With DFT (PBEsol), we obtain for rhenium replacing tungsten at the 71-degree mixed (1/2)⟨111⟩ dislocation in wolfram (W) (Im-3m) (1/2⟨111⟩(110) slip system, dislocation line along ⟨111⟩, one defect every 8.2 Å along the dislocation) a distance from Re to its nearest atom (at the core) of 2.47 Å, a Löwdin charge of Re (at the core) of 0.18 e, a distance of its best site from the core's centre of 1.3 Å and an excess Voronoi volume of its best site in the clean core of -3.1 %.